At the r2SCAN+D3(BJ) level, monoclinic Pb<sub>2</sub>TiRuO<sub>6</sub> (space group Pm, no. 6) shows a formation energy of -1.8 eV per atom.
According to LDA+U, NiCO5 (space group P1) (remark: doubtful: the run may have ended in a false, metastable or unconverged electronic or spin state) has a mean electron effective mass of 4.10 electron masses.
According to HSE, the (110) surface plane of orthorhombic Sr<sub>2</sub>MgBi<sub>2</sub> (space group Cmc2<sub>1</sub>, no. 36) (14.1-Å-thick slab) has a mean distance to the nearest neighbour of 3.058 Å, a distance between the film's outermost nuclei of 13.44 Å and a shortest distance between two atoms of 2.836 Å.
According to r2SCAN+rVV10, W incorporated on the Ti sublattice in cubic TiFe<sub>3</sub>C (space group Pm-3m, no. 221) (1 in every 8 substituted) has a density of states within about 0.4 eV of the Fermi level of 0.560 states/eV per atom.